First-principles data

| crystal | symmetry | case | theory | density of states within about 0.2 eV of the Fermi energy [states/eV per atom] | strain energy [meV atom⁻¹] | mean in-plane stress σ_∥ (positive = tensile) [GPa] |
|---|---|---|---|---|---|---|
| orthorhombic Mg3Pt3Zn2 | Immm | biaxially strained by +1.5% in the (001) plane | r2SCAN | 0.246 | 3.364 | 2.214 |